When Nd3Ni13B2 (phase not stated) is measured, the saturation moment per atom is 0.381 μB (4.2 K, at 9 T). With revPBE, we obtain for Nd3Ni13B2 (space group P6/mmm) (remark: in its own antiferromagnetic order; 4f moments left out) a total magnetic moment per atom of 0.0 μ_B/atom.
With optB88-vdW, we obtain for MnTiO3-I (remark: in its own antiferromagnetic order) a total magnetic moment per atom of 0.0 μ_B/atom.
With vdW-DF3-opt2, we obtain for GdRh2Si2 (space group I4/mmm) (remark: in its own antiferromagnetic order) a total magnetic moment per atom of 0.0 μ_B/atom.
With revPBE, we obtain for Fe2MnGa (space group Fm-3m) (remark: in its own antiferromagnetic order) a total magnetic moment per atom of 0.0 μ_B/atom.